First-principles data

- Mn5Si (space group C2/m): r2SCAN m(Si) -0.09 μB